* clean W(110) surface, reaction AlMe2(OiPr) → AlMe(OiPr)* + Me* (AlMe2(OiPr) = isopropoxodimethylaluminium) at a full inhibitor layer of butanethiol (bound by BuSH → C4H9S* + ½ H2; 6.1 per nm²), less one molecule per cell,, 1.48 nm² surface unit cell, gas-phase pressure of 10 Pa: transition-state theory on optB88-vdW//r2SCAN+rVV10 (remark: not checked against measurements; from a constrained structure, not a true saddle; the inhibitors move aside, over an unknown barrier; the reference layer relaxed to a lower form; the top may be a constrained point on the way into the layer; with estimated vibrations) E_a(from adsorbed state, 250 °C) in the Arrhenius rate law 0.83 eV, lg(k/s⁻¹) for the reaction starting from the adsorbed state, 250 °C 4.1, common logarithm of the rate coefficient for the reverse process (per second) at 250 °C 6.2, log10 of the forward turnover frequency in s⁻¹ at 250 °C, neglecting the reverse reaction -3.0
* clean Cu(111) surface, reaction [CHO2]* + Ru(tmm)(CO)3 → [CHO2]Ru(tmm)(CO)2* + CO (Ru(tmm)(CO)3 = tricarbonyl(trimethylenemethane)ruthenium) at a full inhibitor layer of HCOOH (bound by HCOOH → CHO2* + ½ H2; 6.7 per nm²), less one molecule per cell,, 1.48 nm² surface unit cell, gas-phase pressure of 10 Pa: transition-state theory on rev-vdW-DF2//r2SCAN+rVV10 (remark: not checked against measurements; with estimated vibrations) E_a(from adsorbed state, 250 °C) in the Arrhenius rate law 1.61 eV, lg(k/s⁻¹) for the reaction starting from the adsorbed state, 250 °C -3.0, common logarithm of the rate coefficient for the reverse process (per second) at 250 °C 4.0, Arrhenius activation energy for desorption of the gaseous product at 250 °C 0.85 eV, base-10 logarithm of the product desorption rate constant in s⁻¹ at 250 °C 6.3, log10 of the reactive sticking coefficient at 250 °C -15.4
* a-Si3N4 with an areal density of 4.3 per nm² for NH2 and 4.3 per nm² for NH, reaction N-H* + HfCl4 → N-HfCl3* + HCl at a full inhibitor layer of phenol (bound by phenol → C6H5O* + H*; 1.7 per nm²), less one molecule per cell,, 1.16 nm² surface unit cell, gas-phase pressure of 10 Pa: transition-state theory on ωB97M-V//r2SCAN+rVV10 (remark: not checked against measurements; its edge-sharing tetrahedra may be unusually reactive; one patch of a glass that a learned potential made; the slab has a lower form; with estimated vibrations) E_a(from adsorbed state, 250 °C) in the Arrhenius rate law 0.31 eV, lg(k/s⁻¹) for the reaction starting from the adsorbed state, 250 °C 10.2, log10 of the reactive sticking coefficient at 250 °C 0.0
* bare TiN(100) surface, reaction [C6H6N]* + Mo(CO)6 → [C6H6N]Mo(CO)5* + CO at a full inhibitor layer of aniline (bound by aniline → C6H6N* + ½ H2; 4.5 per nm²), less one molecule per cell,, 1.78 nm² surface unit cell, gas-phase pressure of 10 Pa: transition-state theory on rev-vdW-DF2//r2SCAN+rVV10 (remark: not checked against measurements; its electronic state is in doubt; with estimated vibrations) E_a(from adsorbed state, 250 °C) in the Arrhenius rate law 1.61 eV, lg(k/s⁻¹) for the reaction starting from the adsorbed state, 250 °C -5.7
* amorphous HfO2 with 6.7 OH per nm², reaction O-H* + GaMe3 → O-GaMe2* + CH4 (GaMe3 = trimethylgallium) at a full inhibitor layer of aniline (bound by aniline + OH* → C6H6N* + H2O; 4.2 per nm²), 1.19 nm² cell, gas at 10 Pa: transition-state theory on HSE06-D3(BJ)//r2SCAN+rVV10 (remark: not checked against measurements; one patch of a glass that a learned potential made; with estimated vibrations) E_a(from adsorbed state, 250 °C) in the Arrhenius rate law 1.34 eV, lg(k/s⁻¹) for the reaction starting from the adsorbed state, 250 °C -4.9, common logarithm of the rate coefficient for the reverse process (per second) at 250 °C -9.6, Arrhenius activation energy for desorption of the gaseous product at 250 °C 0.04 eV, base-10 logarithm of the product desorption rate constant in s⁻¹ at 250 °C 12.2, log10 of the reactive sticking coefficient at 250 °C -16.4
* low-cristobalite SiO2(101) carrying 4.9 Si-H moieties per nm², reaction Mo(PhEt)2 → Mo(PhEt)* + PhEt (Mo(PhEt)2 = bis(ethylbenzene)molybdenum), 1.63 nm² surface unit cell, gas-phase pressure of 10 Pa: transition-state theory on r2SCAN+rVV10 (remark: this method missed its lab check on sticking probabilities; a lower path may exist; from a constrained structure, not a true saddle; with estimated vibrations) E_a(from adsorbed state, 250 °C) in the Arrhenius rate law 2.50 eV, log10 A (s⁻¹), reaction from the adsorbed state, 250 °C 13.9, lg(k/s⁻¹) for the reaction starting from the adsorbed state, 250 °C -10.3, log10 of the reactive sticking coefficient at 250 °C -23.7
* clean Ru(0001) surface, reaction Ru(tmm)(CO)3 → Ru(tmm)(CO)2* + CO* (Ru(tmm)(CO)3 = tricarbonyl(trimethylenemethane)ruthenium) at a full inhibitor layer of phenol (bound by phenol → C6H5O* + ½ H2; 2.5 per nm²), less one molecule per cell,, 1.57 nm² surface unit cell, gas-phase pressure of 10 Pa: transition-state theory on optB88-vdW//r2SCAN+rVV10 (remark: not checked against measurements; with estimated vibrations) E_a(from adsorbed state, 250 °C) in the Arrhenius rate law 0.32 eV, lg(k/s⁻¹) for the reaction starting from the adsorbed state, 250 °C 10.0, common logarithm of the rate coefficient for the reverse process (per second) at 250 °C 11.5, log10 of the forward turnover frequency in s⁻¹ at 250 °C, neglecting the reverse reaction 4.2
* amorphous MoO3 with 4.1 × 10¹⁴ OH/cm² (model of Mo native oxide), reaction C4H9S* + H2 → BuSH + H* at a full inhibitor layer of butanethiol (bound by BuSH + OH* → C4H9S* + H2O; 4.1 per nm²), 1.46 nm² surface unit cell, gas-phase pressure of 10 Pa: transition-state theory on HSE06-D3(BJ)//r2SCAN+rVV10 (remark: r2SCAN+rVV10 missed its lab check on layers' densities and losses; a lower path may exist; one patch of a glass that a learned potential made) E_a(from adsorbed state, 250 °C) in the Arrhenius rate law 1.41 eV, lg(k/s⁻¹) for the reaction starting from the adsorbed state, 250 °C -3.1, common logarithm of the rate coefficient for the reverse process (per second) at 250 °C 10.6, log10 of the reactive sticking coefficient at 250 °C -16.1